{"compound": "clean (0001) surface of ruthenium", "system": "inhibitor layer of chlorotrimethylsilane (bound by SiMe3Cl → SiC3H8Cl* + ½ H2), 1.57 nm² cell", "method": "RPBE//r2SCAN+rVV10", "remark": "r2SCAN+rVV10 missed its lab check on layers' densities and losses; a denser layer of further products may form; a molecule has in effect broken; another form might fill its gaps", "θ_sat, until sites run out or further molecules gain over 0.7 eV less than the first [molecules per nm²]": 1.9}
{"compound": "In on B's site beside a vacancy of N in free-standing monolayer h-BN", "method": "rev-vdW-DF2", "favored charge state with the Fermi energy at the gap centre [e]": 0.00}
{"compound": "gaseous GeCl3(acac)", "system": "acac: acetylacetonato", "method": "PBE0-D3(BJ)", "permanent electric dipole moment [D]": 7.26, "HOMO eigenvalue [eV]": -7.91, "calculated HOMO/LUMO gap, ΔEH-L [eV]": 5.46, "ZPE [kJ/mol]": 309.0, "S°(298 K) [J/(mol K)]": 500, "harmonic wavenumber of the strongest infrared band [cm⁻¹]": 1587}
{"compound": "gas-phase dissociation GaMe3(OH2)⁺ → GaMe3 + H2O⁺", "method": "ωB97M-V//ωB97X-D3(BJ)", "remark": "not checked against measurements", "0 K dissociation energy [eV]": 4.94}
{"compound": "diamond cubic Si", "space_group": "#227", "system": "substitutional scandium atom (Sc_Si), charge 0, spin 1/2, about Cs symmetry, nucleus: Si with 4 Si at 2.35 to 2.36 Å, 7.17 Å from the atom with the most spin, mean of 2 alike", "method": "PBEsol on HSE06 geometries", "remark": "sensitive to the k-mesh", "∫(ρ↑ − ρ↓) dV over the atom's Voronoi cell [electrons]": 0.009}
{"compound": "aqueous [Al(C2H3O3)(H2O)4]²⁺ ion", "system": "octahedral, singlet, ligand bound by 1 alcohol OH and 1 carboxyl O, protonated at coordinated alcohol O; ligand, in any protonation state: glycolate", "method": "ωB97M-V/SMD//B3LYP-D4 with no outer waters", "Wiberg bond index between Al and the carboxyl O of the ligand": 0.44, "Wiberg bond order from Al to the ligand's alcohol OH": 0.36, "smallest Al–O(water) Wiberg bond index (WBI)": 0.36, "highest WBI among the Al–H2O bonds": 0.38}
{"compound": "In-Ga-O in the amorphous phase (In:Ga at. ratio 1:5)", "system": "In atom (with a share of the trapped electrons; neighbours O at 2.09, 2.12 and 2.19 Å; nearest metal Ga at 2.48 Å; 2.64 Å from the defect) at interstitial H (charge -1; as a hydroxyl; nearest metals Ga at 2.3 Å, Ga at 2.4 Å, In at 2.6 Å, Ga at 2.8 Å and Ga at 3.0 Å)", "method": "r²SCAN", "remark": "such values missed their lab check, which had only other elements; a learned potential made the glass; metals trap two of the electrons, and in HSE06 such forms are almost never as stable as charge +1", "¹¹⁵In quadrupole coupling C_Q (eQV_zz/h) [MHz]": -399, "quadrupolar asymmetry": 0.87}
{"compound": "SiH(CH3)3* → Si(CH3)3* + H* on Ir(111)", "method": "rev-vdW-DF2", "remark": "not checked against measurements", "reaction energy with each species adsorbed separately [eV]": -1.47}
{"compound": "rocksalt MgO", "system": "substitutional zinc on the magnesium site (Zn_Mg), charge 0", "method": "r²SCAN", "6-atom average of the O net atomic charge (Bader) at 2.1 Å from the defect center [e]": -1.61, "9-atom average of the Mg net atomic charge (Bader) at 3.0 Å from the defect center [e]": 1.67}
{"compound": "amorphous phase of In-Ga-Zn-O with 1:2:1 cation stoichiometry", "system": "O atom (bonded to 2 In, 1 Ga and 1 Zn; to 1 In, 1 Ga and 1 Zn without the defect; 2.42 Å from the defect) at an O vacancy holding two H (charge +2; as one H on metal and a hydroxyl; the missing O was bonded to 1 In, 2 Ga and 1 Zn; nearest metals Zn at 1.8 Å, In at 2.0 Å, Ga at 2.4 Å, Ga at 2.8 Å and Ga at 3.2 Å)", "method": "r²SCAN", "remark": "such values missed their lab check; a learned potential made the glass; includes a lasting rearrangement of the glass", "nuclear quadrupole coupling constant C_Q of ¹⁷O [MHz]": -2.69, "quadrupolar asymmetry": 0.56}
{"compound": "one tin atom on free-standing monolayer 1H-WS2 with one tungsten vacancy", "method": "HSE06+rVV10 on r2SCAN+rVV10 geometries", "remark": "the same calculation in r2SCAN+rVV10 missed its lab check", "adsorption energy at the most stable site, relative to the isolated atom (positive = bound) [eV]": 5.79, "saddle-point energy for permeation relative to the free atom [eV]": -3.40, "energy relative to an adatom on the pristine sheet at its deepest site [eV]": -4.80, "energy difference between the penetration transition state and an adatom on the pristine sheet, positive if the transition state is higher [eV]": -2.41}
{"compound": "silicon-doped InP (F-43m) with a dopant concentration of 6.1×10²⁰ atoms/cm³ (3.12% of the indium replaced)", "system": "periodic array of neutral dopants, at the undoped r2SCAN+rVV10 lattice, no spin-orbit coupling", "method": "r²SCAN", "remark": "the same calculation in HSE06 missed its lab check; the sampled k-points may miss some valleys", "absorption-edge blueshift for the pristine host with as many added electrons and a uniform compensating background [eV]": 0.985, "electron effective mass from the plasma frequency (undoped host in jellium, same n) [m_e]": 0.270, "unscreened Drude plasma energy with the dopants replaced by jellium at the same free-electron density [eV]": 1.77}